Computed values

amorphous SiO2 film surface with an areal OH density of 4.1/nm², Hf(NO3)4 adsorbed on a full inhibitor layer of bis(dimethylamino)dimethylsilane (bound by SiMe2(NMe2)2 + H* → SiC4H12N* + C2H7N; 2.1 per nm²), lateral cell area 1.45 nm², under 10 Pa of gas
functional: transition-state theory on optB88-vdW//r²SCAN+rVV10
remark: not checked against measurements; one patch of a glass that a learned potential made; the slab has a lower form; with estimated vibrations
log10 of the equilibrium site occupancy (fraction of sites) by the intact molecule at 250 °C, neglecting reactions: -7.4